Simulation summary

Crystal & Space group & System & Method & Remark & Result \\
\hline
Ir3Si5 & No. 14 & point defect As_Si, Wyckoff 4e, fractional coordinates (0.45, 0.22, 0.31), defect formation energy minimized over allowed chemical potentials & r2SCAN with HSE06 band edges & - & energy of formation for net charge +1 with the electron chemical potential at the VBM 0.10 eV \\
MgZnSe2 & No. 122 & point defect V_Zn, defect formation energy minimized over growth conditions & r2SCAN+rVV10 with HSE06 band edges & further charges may be stable & energy of formation for net charge +4 with the electron chemical potential at the VBM 2.57 eV; energy of formation for net charge +3 with the electron chemical potential at the VBM 1.85 eV; energy of formation for net charge +2 with the electron chemical potential at the VBM 1.59 eV; energy of formation for net charge 0 with the electron chemical potential at the VBM 2.60 eV; energy of formation for net charge -1 with the electron chemical potential at the VBM 3.07 eV; energy of formation for net charge -2 with the electron chemical potential at the VBM 4.66 eV \\
BaGe2O5 & No. 64 & point defect As_Ge, 8f (0, 0.17, 0.82), growth conditions giving the lowest defect formation energy & r2SCAN with HSE06 band edges & - & energy of formation for net charge +1 with the electron chemical potential at the VBM -1.49 eV; energy of formation for net charge -1 with the electron chemical potential at the VBM 4.83 eV \\
BiCoSe & No. 198 & point defect V_Co, defect formation energy minimized over growth conditions & r2SCAN with HSE06 band edges & further charges may be stable & energy of formation for net charge +3 with the electron chemical potential at the VBM 1.01 eV; energy of formation for net charge +2 with the electron chemical potential at the VBM 0.75 eV; energy of formation for net charge +1 with the electron chemical potential at the VBM 0.65 eV; energy of formation for net charge 0 with the electron chemical potential at the VBM 1.06 eV; energy of formation for net charge -1 with the electron chemical potential at the VBM 1.46 eV; energy of formation for net charge -2 with the electron chemical potential at the VBM 2.44 eV \\